At the LDA level, Pb2SeTe (space group C2/m) shows a volume of 29.5 Å3/atom.
According to PBE, LiNaB$_{2}$O$_{4}$ (space group I$\bar{4}$, tetragonal) (at 1.5 GPa) has a volume of 8.0 Å3/atom.
At the PBE+D3(BJ) level, molybdenum tungsten sulfide (Mo$_{3}$WS$_{8}$) (space group Imm2, orthorhombic) shows a volume of 17.3 Å3/atom.
At the LDA level, Ge$_{3}$Si$_{5}$ (space group Cm, monoclinic) (at 4 GPa) shows a volume of 19.8 Å3/atom.
According to optB88-vdW, ZnHgSSe (space group R3m, rhombohedral) (at 1 GPa) has a volume of 24.1 Å3/atom.
At the r²SCAN level, VTi$_{4}$CN$_{4}$ (space group Immm, orthorhombic) (-0.5% biaxial strain in the (001) plane) shows a volume of 9.4 Å3/atom.
According to PBE, GeSi$_{2}$N$_{4}$ (space group P2$_{1}$/m, monoclinic) (+1.6% biaxial strain in the (001) plane) has a volume of 11.5 Å3/atom.
At the PW91 level, strontium calcium copper oxide (SrCaCu$_{2}$O$_{4}$) (space group I4/mmm, tetragonal) shows a volume of 12.9 Å3/atom.